First-principles data

Crystal; Symmetry; Case; Functional; Formation energy [eV per atom]
Mg5Cd5Y2; Pmma; 2 + 2 superlattice; r2SCAN; -0.16
MAX-phase Ti2GaN; -; -; SOGGA; -1.37
BaSrPb2Br2; R-3m; 2 + 2 superlattice; SevenNet-l3i5 (machine-learned potential); -1.30
Au2 Ni1 Sr1; R3m; -; PBEsol; -0.31